Computed values

Formula, Space group, Theory, Mean distance d_avg of the 10 nearest atoms from the Sb site [angstrom]
AuAgSb4, P2/m, DFT-PBEsol, 3.336